Calculated properties

reaction Al(Me-amd)* → Al* + Me-amd* on Al/Sc-terminated Al3Sc(111), Me-amd: N,N'-dimethylacetamidinate by r²SCAN+rVV10//rev-vdW-DF2 (remark: the same calculation in rev-vdW-DF2 missed its lab check) => activation barrier from the adsorbed reactant 0.72 eV
reaction Mo(CH2CHCH2)Cp(CO)2* → Mo(cyclo[CCHCHCHCH])(CH2CHCH2)(CO)2* + H* on Mo(110) precovered with 1.7 CH2CHCH2 per nm², surface cell area 1.75 nm² by rev-vdW-DF2 (remark: this method missed its lab check on clean surfaces' barriers; an adsorbed state may be short-lived) => activation barrier from the adsorbed reactant 1.12 eV
loss of one H atom from adsorbed CH₂CCH₂ to the surface, forming CH₂CCH* and H*, on Si-terminated NiSi₂(111) by optB88-vdW//rev-vdW-DF2 (remark: the same calculation in rev-vdW-DF2 missed its lab check) => activation barrier from the adsorbed reactant 1.59 eV, energy of the transition state relative to the gas-phase reactant -0.39 eV
decomposition of adsorbed CHCCHCCCHCO to adsorbed CHCCHCCCH and adsorbed CO on the Ru(101̄1) surface by r²SCAN+rVV10//rev-vdW-DF2 (remark: the same calculation in rev-vdW-DF2 missed its lab check) => activation barrier from the adsorbed reactant 1.20 eV
(CH₃)₃CN(ads) → CH₃C(CH₂)(CH₃)N(ads) + H(ads) on tetragonal MoSi₂(112) (Si termination, Si precoverage 16.9 nm⁻²), surface cell area 1.24 nm² by optB88-vdW//rev-vdW-DF2 (remark: the same calculation in rev-vdW-DF2 missed its lab check on clean surfaces' barriers; the surface itself rearranges; the layer rearranges into a lower form than its reference; the layer has a lower arrangement that the search missed; counts from the reactant's rearranged layer) => activation barrier from the adsorbed reactant 1.98 eV, reverse activation barrier from the separately adsorbed products 2.68 eV
the reaction RuH2(PF3)3* → RuH2(PF3)2* + PF3* on Ru/Si-terminated CsCl-type RuSi(110) by RPBE//rev-vdW-DF2 => activation barrier from the adsorbed reactant 0.96 eV
dissociation step *CH₂C → *CH₂ + *C on the (110) facet of NiAl terminated by both Al and Ni by optB88-vdW//rev-vdW-DF2 (remark: the same calculation in rev-vdW-DF2 missed its lab check) => activation barrier from the adsorbed reactant 1.66 eV
CO₂* → CO* + O* on Ir(111) already carrying 3.9 × 10¹⁴ CH/cm², surface cell area 1.03 nm² by rev-vdW-DF2 (remark: this method missed its lab check on clean surfaces' barriers) => activation barrier from the adsorbed reactant 0.78 eV, reverse activation barrier from the separately adsorbed products 1.12 eV, energy of the transition state relative to the gas-phase reactant 0.56 eV, energy of the transition state less that on the clean surface, both relative to the gas 0.25 eV